MGGAC gives a substitutional aluminum impurity at the nickel site (Al_Ni) (site 3 of 3) in VPd4Ni3Ge4 (space group P-4m2, #115) (site fraction 1/12) a near-Fermi-level density of states (DOS, window half-width ≈ 0.4 eV) of 0.455 states/eV per atom, a spin polarization ratio near the Fermi energy of -12.06 % and a highest spin moment of any atom of 1.981 μ_B.